Simulation summary

amorphous Al2O3 on an amorphous InGaZn4O7 substrate, added N atom (bonded to 1 N at 1.40 Å and 3 Al at 1.99 to 2.14 Å; 1.7 Å into the amorphous Al2O3 from the interface) at an O vacancy with 2 N in place of 2 O beside it (charge +3; spin moment 1 μB; 0.8 Å into the amorphous Al2O3 from the interface) in a stack by DFT-HSE06 (remark: one small model of the interface; includes a wider rearrangement of the stack; atoms move off their sites) => ground-state IAO charge of N -0.49 e
Si3N4 on the polar planes of Al0.25Ga0.75N, N atom (bonded to 2 Al at 1.88 to 1.90 Å and 1 Ga at 1.92 Å; 0.0 Å from the defect's centre; 1.0 Å into the Al0.25Ga0.75N from the interface at the N face (000-1) of Al0.25Ga0.75N) at an N dangling bond (backed by two Al and one Ga) (charge 0; spin moment 1 μB; 1.0 Å into the Al0.25Ga0.75N from the interface at the N face (000-1) of Al0.25Ga0.75N) in a stack by DFT-HSE06 (remark: one small model of the interface) => ground-state IAO charge of N -0.69 e
nitrided SiO2 on 4H-SiC(11-20), N atom (bonded to 1 H at 1.03 Å and 3 Si at 1.84 to 1.87 Å; bonded to the added H; 1.1 Å into the 4H-SiC from the interface) at interstitial H (charge +1; 1.9 Å into the 4H-SiC from the interface) in a stack by DFT-HSE06 (remark: one small model of the interface) => ground-state IAO charge of N -0.91 e